Simulation summary

According to GW (G₀W₀@LDA), cubic barium titanium oxide in Pm-3m, #221 has a theoretical min. direct gap of 3.188 eV. When it is measured, the band gap is 3.41 eV (thermal gap from high-temperature equilibrium conductivity (above 600 C), conductivity minimum vs PO2).
At the DFT (PBEsol) level, Si2GeO6 in C222 (at 10 GPa) shows a cell length a of 5.025 Å, a calculated density of 3.075 g/cm³, an average nearest-neighbor distance of 1.606 Å, a shortest O–neighbor distance in the first coordination shell of 1.588 Å and a ΔV/V of -7.973 %.
According to DFT (PBEsol), CIn2OTi4 in P-3m1, #164 has a mean atomic volume of 14.3 Å3/atom.
At the DFT (PBE) level, CsHSO4 in P21/c (-1.5% biaxial strain in the (100) plane, other dimensions held) shows a strain energy Es of 1.450 meV per atom and a ⟨σ∥⟩ (tension positive) of -0.516 GPa.
According to HSE06@PBE, a two-dimensional structure of Al2GaIn3S6 (remark: doubtful) has an IP of 7.26 eV.
According to HSE06@PBE, GeO2Sn in Cmc21, #36 has a theoretical band gap Eg of 2.28 eV.
At the PBEsol+D3 level, orthorhombic magnesium silicon nitride in Pna21, #33 ((001) biaxial strain, ε∥ = +1.6%, ε⊥ = 0) shows an average electron effective mass of 0.33 m0.
At the DFT (PBEsol) level, BaF3K in Pm-3m, #221 shows a calculated density of 3.914 g/cm³, an average nearest-neighbor distance of 2.505 Å, a cell length a of 4.626 Å and an average of the 6 shortest interatomic distances from the K site of 2.313 Å.
According to LAK, Ga2Se2Te in R3m, #160 has a theoretical band gap Eg of 0.00 eV.
At the MACE-MPA-0 (machine-learned potential) level, O2PbRuS in P4/mmm, #123 shows a minimum optical phonon frequency ω_min at the Γ point (imaginary modes negative) of -200.5 cm-1.
According to DFT (PBEsol), AlMnY in P4/nmm, #129 has a calculated density of 4.794 g/cm³, an average nearest-neighbor distance of 2.668 Å, a cell length a of 4.187 Å, a unit cell dimension c of 6.749 Å and an average of the 4 shortest interatomic distances from the Al site of 2.503 Å.
At the SevenNet-l3i5 (machine-learned potential) level, Hg2MgSeTe2 in I-4m2, #119 shows a mean atomic volume of 34.1 Å3/atom.
At the r2SCAN meta-GGA level, CrCs4CuF8 in I4/mcm, #140 shows a magnetic moment of 0.33 μB/atom.
At the HSE03 level, scandium thiophosphate in I-4, #82 shows a theoretical band gap Eg of 1.99 eV.
According to DFT-LDA, rutile-type calcium chloride has a directional harmonic mean hole mass ⟨1/mh*⟩⁻¹ of 2.047 m0.
At the HSE06@PBE level, GeN4Si2 in R3m, #160 shows a theoretical band gap Eg of 3.96 eV.
According to LAK, AuCu2 in P-3m1 has a mean density of states in a window of roughly ±0.2 eV centred on EF of 0.277 states/eV per atom and an average Fermi velocity of 11.47 10⁵ m/s.
At the MACE-MPA-0 (machine-learned potential) level, Mg3O8Zn5 in Pm, #6 shows a formation energy of -2.00 eV/atom.
According to TPSS, CoMoRuTa in Pmmm, #47 has a mean density of states in a window of roughly ±0.2 eV centred on EF of 1.010 states/eV per atom and an average Fermi velocity of 4.568 10⁵ m/s.
At the PET-OMat-S (machine-learned potential) level, AsBInP in Pmn21, #31 (remark: without LO-TO splitting) shows a highest phonon wavenumber at q = 0 (without LO–TO splitting) of 655 cm-1.
According to PET-MAD-S 1.6 (machine-learned potential), GePdPt3Si3 in Pm, #6 has a mean atomic volume of 15.4 Å3/atom.
According to DFT (PBE), sodium iridate in C2/m, #12 (ε_biax = -3% in the (001) plane) has a magnetic moment of 0.17 μB/atom.
According to DFT-LDA, zirconium monosilicide in Cmmm, #65 has a minimum optical phonon frequency ω_min at the Γ point (imaginary modes negative) of 110.8 cm-1.
At the MACE-MPA-0 (machine-learned potential) level, cobalt(II) carbonate in R-3c, #167 shows a minimum optical phonon frequency ω_min at the Γ point (imaginary modes negative) of 132.4 cm-1.